Calculated properties

compound; space group; system; theory; remark; cell volume per atom [Å³ per atom]
K3Sc3Se2STe3; No. 8; +1.6% uniaxial strain along [100]; DFT-r2SCAN; -; 28.9
Sc2InTe; R3m; -; MACE-MPA-0 (machine-learned potential); -; 25.4
Nb3C2; No. 127; -; DFT-PBEsol; -; 11.8
ZrNb2C; No. 65; -; r2SCAN+SOC; -; 16.4
NbN2F4; No. 2; -; r2SCAN+D3(BJ); -; 16.6
DyIrSi3; No. 107; -; DFT-r2SCAN; doubtful: the cells may be in different spin or electronic states, so their differences needn't come from the stated change; 17.1
K2RbSc3S6; No. 8; -; DFT-r2SCAN; -; 23.6
CaY2SnN; P4/mmm; -; DFT-r2SCAN; -; 22.2
Mo3Cr; Immm; -; DFT-HSE06; -; 14.4
Nb2Ni3RhAl6; No. 107; at 10 GPa; SG4; -; 12.8
CdHg5S4Te2; P3m1; -; DFT-PBEsol; -; 28.1
Hg2SnGeP4; I-4; -; PBE0-1/3; -; 23.5
W6IrNi; No. 200; -; SCAN; -; 14.7
Ga3BNAs3; No. 38; -; DFT-PBEsol; -; 17.2
Cs2NaGaBr6; No. 225; -; TM; -; 31.7
ScAlWO6; P-31c; -; DFT-PBEsol; -; 10.4
MoRu; No. 221; -; vdW-DF-cx; -; 14.8
ScCoRhSi2; I-4m2; -; r2SCAN-L; -; 14.5
Zr6C5; No. 12; -; PET-OMAD-S (machine-learned potential); -; 14.0
Hg4Sn3PbS4; No. 156; -; rev-vdW-DF2; -; 28.4
Ga4N3As; P3m1; -; DFT-PBEsol; -; 13.7
ordered ZnS0.5Se0.5; No. 122; +1% biaxial strain in the (110) plane; DFT-HSE06; -; 21.8
K2AlH5; P4/mmm; -; SevenNet-0 (machine-learned potential); -; 15.4
InAl3P3Bi; P3m1; -; r2SCAN+D3(BJ); -; 24.0